First-principles data

formula; space group; system; functional; remark; result
α-AlF3(01-12) decorated with a single added AlF3 unit; -; ligand transfer F* + B(CH3)3 → CH3* + BF(CH3)2, which hands CH3 to the added Al atom (originally bonded to 5 F), 1.92 nm² surface cell; ωB97M-V//r2SCAN+rVV10; "not checked against measurements; the product has a lower form"; "ΔE (separated reactants → separated products) 0.54 eV; E_des of the gaseous product 0.64 eV"
hafnium dioxide (HfO2); P4_2/nmc; tetragonal polymorph; r2SCAN meta-GGA; -; "net Bader charge of Hf on the site with 8 O nearest neighbors 2.68 e; net Bader charge of O on the site with 4 Hf nearest neighbors -1.34 e"
Hf0.5Zr0.5O2:Be (Pca2₁, 3.12% cation-site substitution, 1.56% of O sites vacant for charge balance); -; (001) thin film under 0% biaxial strain, one quasirandom Zr16Hf15BeO63 supercell; r2SCAN+rVV10; -; mean Be bond length 1.564 angstrom
silicon (Si); Fd-3m; Se_Si at the 90° Shockley partial, Burgers vector 1/6⟨112⟩, line along ⟨110⟩, glide plane (111), core structure: glide set, with the single-period reconstruction, one defect per 15.4 Å of line; r2SCAN meta-GGA; not checked against measurements; "(+1/0) transition level above the bulk valence band maximum for the defect at the dislocation core 0.19 eV; ε(+2/+1) − E_VBM in the bulk 0.23 eV; ε(+1/0) − E_VBM in the bulk 0.58 eV"
cubic SiC (3C, F-43m) doped with 7.6×10²⁰ cm⁻³ B (1.56% of the Si sites); -; neutral dopant in a -43m configuration, repeated periodically, cell clamped at the dopant-free r2SCAN lattice; r2SCAN meta-GGA; not checked against measurements; "interatomic distance from B averaged over its first nearest neighbors (1NN) 1.770 angstrom; B off-center displacement 0.00 angstrom; avg. NN bond length of the replaced host atom (undoped) 1.887 angstrom"
shorted FeCAP made of (001)-oriented Pca21 ZrO2 and Ta(110) electrodes; -; 8 cation layers thick, bcc Ta strained to match the film, single domain with abrupt interfaces, polarization relative to cubic fluorite; r2SCAN+rVV10; not checked against measurements; out-of-plane E-field in the film (negative if depolarizing) 2.7 MV/cm
Rh/Pt(100), single adatom at a close-packed step; -; -; r2SCAN+rVV10; functionals disagree on its spin; "shortest distance to an Pt atom at the bottom of the step 2.58 angstrom; Bader atomic charge at the step foot 0.30 e; absolute Hirshfeld spin moment at the foot of the step 1.36 μ_B"
amorphous multicomponent oxide with In, Ga and Zn cations in a mole ratio of 2:1:3; -; "In atom (bonded to 5 O; to 6 O without the defect; 2.37 Å from the defect) at an O vacancy holding one H (charge +1; as H on metal; the missing O was bonded to 2 In and 2 Zn; nearest metals Zn at 2.0 Å, In at 2.1 Å, In at 2.4 Å, Zn at 2.5 Å and Zn at 3.5 Å)"; r2SCAN meta-GGA; "such values missed their lab check, which had only other elements; a learned potential made the glass"; "¹¹⁵In C_Q 207 MHz; electric field gradient asymmetry parameter 0.89"
alpha-cristobalite SiO2 (101) surface carrying 4.9 × 10¹⁴ single silanols/cm²; -; "band of the antisymmetric deformation of CH3 bonded to C (2 modes per cell) at the reacting site before the step O-Ru(EtCp)* + N2H4 → O-Ru(NHNH2)* + EtCpH (earlier: Ru(EtCp)(dmpd) binds at O-H and loses dmpd as Hdmpd; dmpd = 2,4-dimethylpentadienyl), cell area 1.6 nm²"; rev-vdW-DF2; not checked against measurements; IR intensity per cell with the field normal to the surface 5.3 km/mol
β-gallia; C2/m; nearest-neighbor Li_i–N_O pair, charge +1, spin 1/2, on the O site with 3 Ga at a mean 1.87 Å, about C1 symmetry, nucleus: Ga with 3 O at 1.84 to 1.87 Å and 1 N at 1.89 Å, 1.89 Å from the atom with the most spin; DD-PBE0 on HSE06 geometries; -; "⁶⁹Ga quadrupolar coupling constant CQ 15.3 MHz; Voronoi spin population of the atom -0.001 electrons"
4H-silicon carbide; P6_3mc; defect pair of a substitutional vanadium impurity at the Si site and a substitutional Ga impurity at the Si site, on a hexagonal Si lattice site and a quasi-cubic Si lattice site, respectively, total spin moment 0 μB in the 0 charge state and 1 μB in the -1 charge state; HISS; such values missed their lab check; "luminescence band width at 0 K for capture of an electron by the defect with charge 0 0.45 eV; free-to-bound emission linewidth at 0 K (hole capture in charge state -1) 0.43 eV"
Hf(NH3)CpCl3 adsorbed on Hf/N-terminated HfN(100); -; -; RPBE//rev-vdW-DF2; "the same calculation in rev-vdW-DF2 missed its lab check; an adsorbate's ring lies on the surface, and has nearly left its metal"; formation energy w.r.t. Hf(s) + CH4(g) + HCl(g) + NH3(g) + H2(g) -0.54 eV
near-interface oxygen vacancy in a-HfO2/a-SiO2, structural model 2; -; 5.4 Å into the amorphous HfO2 from interface 1, total charge 0, reaction: among the atoms of the O vacancy + H2, a step that breaks Hf-H, Hf-H, Hf-H and Hf-O and forms Hf-H, Hf-H, Hf-O, Hf-H and Hf-O; r2SCAN+rVV10; "one path at one site in one model; not checked against measurements"; "initial-state energy on the reaction path, measured from the bare neutral site and isolated H2 -1.67 eV; energy of the reaction-path end point relative to the neutral site and H2 at infinite separation -1.70 eV"
surface step SiH3OC(CH3)(CHC(CH3)(O))* → acac* + SiH3* on the Ni/Si-terminated NiSi(010) surface (axes b < a < c); -; acac: acetylacetonate; RPBE//rev-vdW-DF2; "not checked against measurements; a lower, chelated state may have been missed; a pose with a barely broken bond is lower"; reaction energy with each species adsorbed separately -0.67 eV
a-In-Zn-O (cation ratio In:Zn = 1:3); -; O atom (neighbours Zn at 1.92 Å (which has 4 O), Zn at 1.94 Å (5 O), In at 2.12 Å (5 O), In at 2.23 Å (6 O)), quenched, defect-free, sample ID 7, 1 eV broadening applied, energy calibrant: measured ZnO peak; r2SCAN with a full core hole; "such values missed their lab check; a learned potential made the glass"; "photon energy at which the O K-edge absorption cross section first reaches 0.25 Mb 532.11 eV; centroid energy of the O K-edge absorption spectrum between 528 and 548 eV 538.72 eV; O K-edge XANES peak energy (peak 1 of 2) 534.7 eV; O K-edge XAS peak position (peak 2 of 2) 537.8 eV"
a-In-Ga-O (cation ratio In:Ga = 1:1); -; O atom (of those within 4 Å) whose 1s level changes most at interstitial H (charge -1); HSE06 ΔSCF on r2SCAN geometries; "not checked against measurements; a learned potential made the glass; without the cell's charged background, about 0.2 eV higher per unit of positive charge; some sites include a lasting rearrangement of the glass; most sites probably have a lower form"; "ΔBE(O 1s) vs. the defect-free film's O mean, avg. of the 5 sites bonded to 3 In + 1 Ga -0.38 eV; ΔBE(O 1s) vs. the defect-free film's O mean, avg. of the 11 sites bonded to 1 In + 2 Ga -0.22 eV"
amorphous multicomponent oxide with In, Ga and Zn cations in a mole ratio of 2:1:2; -; "Zn atom (bonded to 4 O; 3.50 Å from the defect) at interstitial H (charge -1; as H on metal; nearest metals Zn at 1.7 Å, Zn at 1.7 Å, In at 3.2 Å, In at 3.2 Å and Zn at 3.5 Å)"; r2SCAN meta-GGA; "not checked against measurements; a learned potential made the glass; usually not the lowest form at this charge; without the cell's charged background, about 0.2 eV higher per unit of positive charge; with the core hole its sign may differ"; "initial-state contribution to the Zn 1s binding energy shift from the average over Zn atoms in the defect-free film 0.14 eV; Zn 1s BE shift (initial state only, same atom, defective minus pristine) -0.04 eV"
(Sc, Mo) co-doped rutile TiO2 with 2 Sc and 1 Mo on Ti sites in 16 formula units; -; energetically most favorable arrangement found, stress-free monoclinic cell (Cm), referred to ideal rutile axes with a ≤ b; DFT (PBEsol); "not checked against measurements; the rutile cell can't hold a distortion that may lower it; functionals give different space groups; undoped rutile TiO2 comes out much too soft; includes local shifts around the defects"; "mean Ti polar displacement along the a axis 0.022 angstrom; mean polar displacement Δ_Ti along b 0.037 angstrom; average c-axis polar displacement of titanium atoms 0.000 angstrom"
gallium(III) arsenide (GaAs); F-43m; Ge_Ga substitutional defect at a 30° Shockley partial with Ga core, Burgers vector 1/6⟨112⟩, line along ⟨110⟩, glide plane (111), core structure: glide set, with its core atoms paired along the line, one defect per 16.0 Å of line; r2SCAN meta-GGA; -; "shortest interatomic distance from Ge in the bulk crystal (charge state +1) 2.46 angstrom; Lowdin charge of Ge, bulk defect in charge state +1 0.25 e"
gaseous SnCl2(NH2); -; name: amidodichlorotin; binary-encounter-Bethe (BEB) theory on G0W0 levels//ωB97X-D3(BJ); not checked against measurements; electron energy at the ionization cross section maximum 66 eV
Cl-terminated Si0.5Ge0.5(100)-(2×1) (one Cl per dimer atom); -; "surface Cl atom (bonded to Si of the adsorbate; 2.3 Å above the adsorbate-free surface's top heavy atom) beside reacted SiH3(NiPr2) (split into C6H16ClNSi (with Cl from the slab, with no bond to the surface) and H (on Ge)), 0.82 nm⁻² coverage"; r2SCAN on r2SCAN+rVV10 geometries; "one random arrangement of the alloy; other products may be lower"; "ground-state Bader charge of Cl -0.78 e; final-state Bader charge of Cl, including the core-hole charge -0.01 e"
self-trapped holes (a peroxide at charge +2) in amorphous In-Ga-Zn oxide (In:Ga:Zn = 4:2:3); -; EF at the bottom of the conduction band, pristine film as reference; HSE06 (relaxed in HSE06); "a learned potential made the glass; not checked against measurements, and a related check on crystals missed"; site standard deviation of E_f(q = +2) at EF = VBM 0.33 eV
the transition state for diffusion of P into the Si-terminated C49-TiSi2(021) surface; -; axes a < c < b, 1.2 P atoms/nm², between its most stable site up to 2.37 Å deep and that 2.37 to 4.73 Å deep; rev-vdW-DF2; "the real surface would probably be partly covered by its own adatoms; rough, as the saddle is mainly a motion of other atoms; the saddle leads to a state with a displaced host atom"; "P vibrational frequency (lower of two transverse modes, frozen lattice) 362 cm⁻¹; upper transverse-mode frequency of phosphorus in the rigid-lattice approximation 382 cm⁻¹"
ligand-exchange equilibrium [Zn(H2O)6]²⁺ + C6H15NO3 ⇌ [Zn(C6H15NO3)(H2O)2]²⁺ + 4 H2O in water; -; ligand, in any protonation state: triethanolamine; r2SCAN-D4/SMD//B3LYP-D4 with no outer waters; "the same calculation in ωB97M-V/SMD missed its lab check; the method's mean absolute error on like measurements is 10.1 log units"; base-10 logarithm of the binding constant K at 25 °C 8.0
amorphous multicomponent oxide with In, Ga and Zn cations in a mole ratio of 1:4:1; -; "In atom (with a share of the trapped electrons; neighbours O at 2.14, 2.21 and 2.22 Å; nearest metal In at 2.86 Å; 5.94 Å from the defect) at interstitial H (charge -1; as a hydroxyl; nearest metals Ga at 2.4 Å, Ga at 2.5 Å, Ga at 2.6 Å, Ga at 3.0 Å and In at 3.1 Å)"; LAK on r2SCAN geometries; "such values missed their lab check, which had only other elements; a learned potential made the glass; metals trap two of the electrons, and in HSE06 such forms are almost never as stable as charge +1"; "¹¹⁵In C_Q -284 MHz; electric field gradient asymmetry parameter 0.39"
alpha-aluminium oxide; -; point defect Li_Al, charge -1, spin 1/2, about C1 symmetry, nucleus: Al with 6 O at 1.83 to 1.97 Å, 1.87 Å from the atom with the most spin; PBEsol on HSE06 geometries; the isotropic part lacks core polarization; "²⁷Al isotropic hyperfine coupling constant -18.7 MHz; ²⁷Al anisotropic hyperfine constant b (A∥ = a + 2b) 0.78 MHz"
H abstraction from H2O* forming OH* and H* on Rh(211) functionalized with 1.7 acac per nm²; -; 1.78 nm² cell, acac: acetylacetonate; optB88-vdW//rev-vdW-DF2; the same calculation in rev-vdW-DF2 missed its lab check on clean surfaces' barriers; "Ea from the adsorbed reactant 0.89 eV; reverse activation barrier from the separately adsorbed products 1.14 eV"
B1 magnesia; -; nearest-neighbor Li_Mg–B_Mg pair, charge +1, spin 1/2, about Cs symmetry, nucleus: O with 5 Mg at 2.01 to 2.06 Å, 3.07 Å from the atom with the most spin, mean of 2 alike; r2SCAN on HSE06 geometries; "HSE06, which gave the structure, may spread the hole too far; in a test radical the isotropic part was over 25% off the all-electron value"; "isotropic hyperfine interaction with the oxygen-17 nucleus -7.14 MHz; ¹⁷O dipolar hyperfine coupling T (A∥ = a_iso + 2T) -10.2 MHz"
Sb-for-Ge substitution at the (Ge2O)≡Ge• dangling-bond site near Al2O3 on Ge(001); -; 0.8 Å inside the Ge from interface 1, where its top (001) surface meets Al2O3; TASK; "one site in one model; shallow levels aren't counted"; "stable charge state at the Ge VBM 0.00 e; most stable charge state for a Fermi level at the Ge conduction-band edge -2 e"
single W adatom on 1.5% biaxially tensile-strained Ti(0001); -; -; RPBE; "the same calculation in r2SCAN+rVV10 missed its lab check on metal adatoms; functionals disagree on its spin"; adsorption energy relative to the free atom (negative = bound) -5.372 eV
diamond-cubic germanium; Fd-3m; nearest-neighbor C_Ge–Bi_Ge pair, at the measured lattice, charge 0, spin 1/2, about C3v symmetry, nucleus: C with 3 Ge at 2.03 to 2.04 Å and 1 Bi at 2.56 Å, part of the defect and with the most spin; r2SCAN on HSE06 geometries; -; Voronoi spin population of the atom 0.354 electrons
reaction Ir(hfac)(CO)2(g) + 15/2 H2O2(g) → Ir(s) + 7 CO2(g) + 5 H2O(g) + 6 HF(g); -; hfac: hexafluoroacetylacetonate; optB88-vdW//rev-vdW-DF2; this method missed its lab check, putting depositions too far uphill; "reaction energy (electronic) -25.97 eV; ΔG_rxn (200 °C, each gas at 1 bar) -32.55 eV; ΔG_rxn (300 °C, each gas at 1 bar) -33.84 eV; ΔG_rxn (400 °C, each gas at 1 bar) -35.11 eV"